Simulation summary

| Crystal | Case | Functional | W 5d component of the MO hosting the attached electron after geometry relaxation of the anion [%] | Cl 3p component of the MO hosting the attached electron after geometry relaxation of the anion [%] | rms radius of the anion orbital holding the extra electron after geometry relaxation [angstrom] |
|---|---|---|---|---|---|
| gaseous WCl5(OSiMe3) | name: pentachloro(trimethylsiloxo)tungsten | ωB97M-V//ωB97X-D3(BJ) | 63 | 33 | 1.8 |